Within ωB97X-D3(BJ), gaseous Mo(CH3NCH2)(N(CH3)2)3 is found to have a net dipole moment of 1.30 D.
Within ωB97X-D3(BJ), gaseous Al(SiCl3)Cl2 is found to have a net dipole moment of 0.22 D.
gaseous Y(nPr)Cl2 was studied in PBE0-D3(BJ), where its permanent electric dipole moment equals 4.08 D, its ε_HOMO equals -6.78 eV, its calculated energy difference between the LUMO and the HOMO equals 4.87 eV, its E_ZPVE equals 244.9 kJ/mol, its S° at T = 298 K equals 416 J/(mol K) and its ω of the strongest IR band (harmonic) equals 496 cm⁻¹.
Within ωB97X-D3(BJ), gaseous W(NH2NH)(OH)Cl4 is found to have a net dipole moment of 4.19 D.
Within PBE0-D3(BJ), gaseous Mg(tBu)Cl is found to have a permanent electric dipole moment of 2.24 D, an ε_HOMO of -6.44 eV, a calculated energy difference between the LUMO and the HOMO of 5.22 eV, an E_ZPVE of 317.6 kJ/mol, a S° at T = 298 K of 374 J/(mol K) and an ω of the strongest IR band (harmonic) of 2965 cm⁻¹.
gaseous TeEtCl (name: chloro(ethyl)tellurium) was studied in ωB97M-V without VV10//ωB97X-D3(BJ), where its net dipole moment equals 2.54 D.
gaseous La(NEt2)3 was studied in PBE0-D3(BJ), where its permanent electric dipole moment equals 3.09 D, its ε_HOMO equals -5.12 eV, its calculated energy difference between the LUMO and the HOMO equals 4.16 eV, its E_ZPVE equals 1078.9 kJ/mol, its S° at T = 298 K equals 685 J/(mol K) and its ω of the strongest IR band (harmonic) equals 2919 cm⁻¹.
Within scalar-relativistic r²SCAN, the Ca + W system (two neutral atoms in free space) (lowest state identified, negative values mean the tungsten end is negative) is found to have a μ(R = 0.7 Å) of 0.12 D, a μ(R = 0.8 Å) of 1.27 D, a μ(R = 0.9 Å) of 0.18 D, a μ(R = 1 Å) of 0.13 D, a μ(R = 1.1 Å) of 0.38 D and a μ(R = 1.2 Å) of 0.24 D.
gaseous Rh(CH2CHCHCH2)Cp was studied in PBE0-D3(BJ), where its molecular dipole equals 0.81 D, its ε_HOMO equals -5.64 eV, its calculated ε_LUMO − ε_HOMO equals 5.32 eV, its zero-point energy, E_ZPE equals 454.5 kJ/mol and its standard-state entropy at 298 K equals 388 J/(mol K).
gaseous PH2(OH) was studied in PBE0-D3(BJ), where its permanent electric dipole moment equals 0.69 D, its ε_HOMO equals -7.36 eV, its calculated energy difference between the LUMO and the HOMO equals 6.64 eV, its E_ZPVE equals 82.9 kJ/mol, its S° at T = 298 K equals 251 J/(mol K) and its ω of the strongest IR band (harmonic) equals 2373 cm⁻¹.
Within PBE0-D3(BJ), gaseous Sr(hfac)2 (hfac: hexafluoroacetylacetonato) is found to have a permanent electric dipole moment of 0.04 D, an ε_HOMO of -7.92 eV, a calculated energy difference between the LUMO and the HOMO of 5.02 eV, an E_ZPVE of 349.3 kJ/mol, a S° at T = 298 K of 742 J/(mol K) and an ω of the strongest IR band (harmonic) of 1707 cm⁻¹.
Within ωB97M-V without VV10//ωB97X-D3(BJ), gaseous BCl2(NEtMe) (name: dichloro(ethylmethylamino)borane) is found to have a net dipole moment of 3.17 D.
gaseous Te(SiMe3)Cl was studied in PBE0-D3(BJ), where its permanent electric dipole moment equals 3.24 D, its ε_HOMO equals -6.19 eV, its calculated energy difference between the LUMO and the HOMO equals 3.90 eV, its E_ZPVE equals 295.9 kJ/mol, its S° at T = 298 K equals 434 J/(mol K) and its ω of the strongest IR band (harmonic) equals 860 cm⁻¹.
Within ωB97M-V without VV10//ωB97X-D3(BJ), gaseous Se(SiH3)Cl (name: chloro(silyl)selenium) is found to have a net dipole moment of 1.75 D.
gaseous Cu(acac)(OH2) (name: (acetylacetonato)(aqua)copper) was studied in ωB97M-V without VV10//ωB97X-D3(BJ), where its net dipole moment equals 2.41 D.
gaseous RhClF5 was studied in ωB97X-D3(BJ), where its net dipole moment equals 4.45 D.
an isolated pair of neutral Ag and W atoms (lowest electronic state found, positive if the W end is positive) was studied in scalar-relativistic r²SCAN, where its μ(R = 1.5 Å) equals 2.28 D, its μ(R = 1.6 Å) equals 1.85 D, its μ(R = 1.8 Å) equals 1.31 D, its μ(R = 2 Å) equals 0.88 D, its μ(R = 2.2 Å) equals 0.56 D and its μ(R = 2.4 Å) equals 0.40 D.
Within scalar-relativistic r²SCAN, the Al + Y system (two neutral atoms in free space) (lowest state identified, negative values mean the yttrium end is negative) is found to have a μ(R = 0.2 Å) of 3.32 D, a μ(R = 0.25 Å) of 1.41 D, a μ(R = 0.3 Å) of 1.55 D, a μ(R = 0.35 Å) of 2.00 D, a μ(R = 0.4 Å) of 2.60 D and a μ(R = 0.45 Å) of 3.08 D.
Within ωB97M-V without VV10//ωB97X-D3(BJ), gaseous Se(OH) (name: hydroxoselenium) is found to have a net dipole moment of 1.38 D.
the Li + Re system (two neutral atoms in free space) (lowest state identified, negative values mean the rhenium end is negative) was studied in scalar-relativistic r²SCAN, where its μ(R = 1.5 Å) equals -2.33 D, its μ(R = 1.6 Å) equals -2.45 D, its μ(R = 1.8 Å) equals -2.89 D, its μ(R = 2 Å) equals -3.15 D and its μ(R = 2.2 Å) equals -3.39 D.
the N + Pb system (two neutral atoms in free space) (lowest state identified, negative values mean the lead end is negative) was studied in scalar-relativistic r²SCAN, where its μ(R = 0.5 Å) equals 3.46 D, its μ(R = 0.6 Å) equals 3.42 D, its μ(R = 0.7 Å) equals 3.53 D, its μ(R = 0.8 Å) equals -0.86 D, its μ(R = 0.9 Å) equals -0.75 D and its μ(R = 1 Å) equals -2.70 D.
Within PBE0-D3(BJ), gaseous [Cu(OAc)]2 is found to have a permanent electric dipole moment of 0.00 D, an ε_HOMO of -6.03 eV, a calculated energy difference between the LUMO and the HOMO of 5.44 eV, an E_ZPVE of 276.3 kJ/mol, a S° at T = 298 K of 458 J/(mol K) and an ω of the strongest IR band (harmonic) of 1630 cm⁻¹.
gaseous MoO2F was studied in ωB97X-D3(BJ), where its net dipole moment equals 2.05 D.
the Li + Ne system (two neutral atoms in free space) (lowest state identified, negative values mean the neon end is negative) was studied in scalar-relativistic r²SCAN, where its μ(R = 0.05 Å) equals -0.01 D, its μ(R = 0.07 Å) equals 0.11 D, its μ(R = 0.1 Å) equals 0.45 D, its μ(R = 0.125 Å) equals 0.55 D, its μ(R = 0.15 Å) equals 0.36 D and its μ(R = 0.2 Å) equals -0.28 D.
Within PBE0-D3(BJ), gaseous [Ga(iBu)3]2 is found to have a permanent electric dipole moment of 0.00 D, an ε_HOMO of -6.87 eV, a calculated energy difference between the LUMO and the HOMO of 5.69 eV, an E_ZPVE of 1909.8 kJ/mol, a S° at T = 298 K of 968 J/(mol K) and an ω of the strongest IR band (harmonic) of 3113 cm⁻¹.
Within scalar-relativistic r²SCAN, the Br + Au system (two neutral atoms in free space) (lowest state identified, negative values mean the gold end is negative) is found to have a μ(R = 0.8 Å) of -0.18 D, a μ(R = 0.9 Å) of -1.12 D, a μ(R = 1 Å) of -0.40 D, a μ(R = 1.1 Å) of 0.37 D, a μ(R = 1.2 Å) of 0.94 D and a μ(R = 1.3 Å) of 1.32 D.
Within PBE0-D3(BJ), gaseous Al(C2H5)2Cp is found to have a molecular dipole of 0.74 D, an ε_HOMO of -6.02 eV, a calculated ε_LUMO − ε_HOMO of 5.67 eV, a zero-point energy, E_ZPE of 560.2 kJ/mol and a standard-state entropy at 298 K of 462 J/(mol K).
Within rev-vdW-DF2, gaseous ZnC7H15NO, the monomer of Zn3(C6H12NO)3(Me)3 (C6H12NO has SMILES CC([O-])=NC(C)(C)C) (from the crystal with space group P-1, 2 formula units per primitive cell) is found to have a permanent electric dipole moment (μ) of 3.27 D.
Within scalar-relativistic r²SCAN, an isolated pair of neutral Y and Re atoms (lowest electronic state found, positive if the Re end is positive) is found to have a μ(R = 0.8 Å) of 0.30 D, a μ(R = 0.9 Å) of -0.23 D, a μ(R = 1 Å) of -0.12 D, a μ(R = 1.1 Å) of 0.01 D, a μ(R = 1.2 Å) of -0.06 D and a μ(R = 1.3 Å) of -0.34 D.
Within ωB97X-D3(BJ), gaseous PtH(SiH3)(CH3)2(cod) (cod: 1,5-cyclooctadiene) (remark: a species has a lower, rearranged form) is found to have a net dipole moment of 4.54 D.
gaseous MoO(OC6H5)F3 was studied in ωB97X-D3(BJ), where its net dipole moment equals 4.13 D.
the Ru + Pb system (two neutral atoms in free space) (lowest state identified, negative values mean the lead end is negative) was studied in scalar-relativistic r²SCAN, where its μ(R = 1.5 Å) equals 0.40 D, its μ(R = 1.6 Å) equals 0.05 D, its μ(R = 1.8 Å) equals -0.08 D, its μ(R = 2 Å) equals -0.67 D, its μ(R = 2.2 Å) equals -0.62 D and its μ(R = 2.4 Å) equals -0.42 D.